Simulation summary

Formula & Symmetry & Theory & Result \\
\hline
cubic Hf-Nb-Mo compound HfNbMo₂ & Fm3̄m & DFT-r2SCAN & unscreened plasma energy of free electrons 8.02 eV; lowest plasmon 11.28 eV; plasmonic quality −ε1/ε2 at 633 nm 0.24; sunlight absorbed by an opaque piece 31 %; daylight through a 10 nm film 27 %; mean interband ε2 from 800 to 2500 nm 32 \\
cubic Co-Ir-Ga compound CoIrGa₂ & Fm3̄m & DFT-r2SCAN & net magnetic moment 0.00 μB/atom \\
trigonal RbTlTeCl₆ & P3̄1c & r²SCAN+rVV10 & nearest neighbours (Te–Cl) 2.56 Å; nearest neighbours (Tl–Cl) 3.16 Å; nearest neighbours (Rb–Cl) 3.28 Å \\
cubic Sr-Ca-Mg-Al compound SrCaMgAl & F4̄3m & DFT-r2SCAN & mean Bader charge (Sr) 1.17 e; mean Bader charge (Ca) 1.27 e; mean Bader charge (Mg) -0.45 e; mean Bader charge (Al) -1.99 e \\
monoclinic calcium bismuth iron oxide Ca₂BiFeO₆ & C2/m & GW (G0W0 from r²SCAN) & calculated band gap 1.73 eV \\
monoclinic C₁₂H₁₂CuN₄O₄ & C2/c & r²SCAN+rVV10 & mean electron effective mass 19.00 m_e \\
orthorhombic Fe-Ru-Al compound FeRu₆Al₅ & Immm & DFT-r2SCAN & mean Bader basin volume (Fe) 10.0 Å³; mean Bader basin volume (Ru) 20.6 Å³; mean Bader basin volume (Al) 4.9 Å³ \\
hexagonal Ba-Y-Ru compound BaY₃Ru & P6₃/mmc & DFT-r2SCAN & resistivity times mean free path along worst axis 46.7 ×10⁻¹⁶ Ω m²; spin polarisation of current -12 % \\